Calculated properties

* [Ba(HPO4)(H2O)7] in aqueous solution, distorted dodecahedral, singlet, ligand bound by 1 phosphoryl O, protonated at phosphoryl O; ligand, in any protonation state: phosphate: ωB97M-V/SMD//B3LYP-D4 with no outer waters Wiberg bond order from Ba to the ligand's phosphoryl O 0.06, lowest Wiberg bond order from Ba to water 0.03, highest Wiberg bond order from Ba to water 0.04